Calculated properties

With PW91, we obtain for BiP3Se2Te4 (Imm2) (at 6 GPa) a density of states N(E) averaged over approximately E_F ± 0.2 eV of 0.519 states/eV per atom.
With DFT (PBE), we obtain for rhombohedral PbRh4As (R-3m) a density of states N(E) averaged over approximately E_F ± 0.2 eV of 0.634 states/eV per atom.
With r2SCAN meta-GGA, we obtain for millerite (NiS) (R3m) a density of states N(E) averaged over approximately E_F ± 0.2 eV of 0.471 states/eV per atom.
With PW91, we obtain for hexagonal ZrN (P-6m2) a density of states N(E) averaged over approximately E_F ± 0.2 eV of 0.772 states/eV per atom.
With r2SCAN meta-GGA, we obtain for tetragonal BiSn (I-4m2) (biaxially strained by +2.4% in the (100) plane) a density of states N(E) averaged over approximately E_F ± 0.2 eV of 0.530 states/eV per atom, an average electron speed at the Fermi level of 11.48 10⁵ m/s and an average of the two in-plane principal stresses (tension taken as positive) of 1.196 GPa.
Calculations on orthorhombic Mo3Nb (Cmmm) with DFT (PBEsol) yield a density of states N(E) averaged over approximately E_F ± 0.2 eV of 0.501 states/eV per atom, an average electron speed at the Fermi level of 7.163 10⁵ m/s, a Hill-averaged shear modulus G_H of 109.6 GPa, a polycrystalline Young's modulus (Hill) of 287.7 GPa, a ν_VRH of 0.312 and a longitudinal wave velocity of the polycrystalline aggregate of 6.337 km s⁻¹.
With LDA (VWN), we obtain for Sc2Ga (P63/mmc) a density of states N(E) averaged over approximately E_F ± 0.2 eV of 1.460 states/eV per atom.
With DFT-LDA, we obtain for AlBNSb (P3m1) a density of states N(E) averaged over approximately E_F ± 0.2 eV of 0.246 states/eV per atom.
Calculations on Ti2VPtAl4 (Pmmm) (at 4 GPa) with DFT (PBEsol) yield a density of states N(E) averaged over approximately E_F ± 0.2 eV of 0.755 states/eV per atom, an electron spin polarization in an energy window around E_F of 35.35 % and a largest on-site spin moment of 0.791 μ_B.
Calculations on LiCuPbN2 (P-4m2) (at 12 GPa) with LAK (remark: doubtful) yield a density of states N(E) averaged over approximately E_F ± 0.2 eV of 0.076 states/eV per atom.
With DFT-LDA, we obtain for tetragonal BiGaFe2Pr (I4mm) (remark: 4f moments left out) a density of states N(E) averaged over approximately E_F ± 0.2 eV of 1.112 states/eV per atom, an electron spin polarization in an energy window around E_F of -46.46 % and a largest on-site spin moment of 0.781 μ_B.
With r2SCAN meta-GGA, we obtain for tetragonal BaNi2GeSn (I4mm) a density of states N(E) averaged over approximately E_F ± 0.2 eV of 0.616 states/eV per atom.
Calculations on cubic Mg3Y (Fm-3m) (pressurized to 3 GPa) with LDA (VWN) yield a density of states N(E) averaged over approximately E_F ± 0.2 eV of 0.455 states/eV per atom and an average electron speed at the Fermi level of 6.359 10⁵ m/s.
Calculations on hexagonal Ga2La (P6/mmm) with TPSS yield a density of states N(E) averaged over approximately E_F ± 0.2 eV of 0.529 states/eV per atom and an average electron speed at the Fermi level of 4.852 10⁵ m/s.
Calculations on rhombohedral MoTi (R-3m) (pressurized to 1.5 GPa) with AM05 yield a density of states N(E) averaged over approximately E_F ± 0.2 eV of 1.249 states/eV per atom and an average electron speed at the Fermi level of 4.298 10⁵ m/s.
With DFT (PBEsol), we obtain for orthorhombic PdPtSi2 (Pmn2_1) a density of states N(E) averaged over approximately E_F ± 0.2 eV of 0.255 states/eV per atom.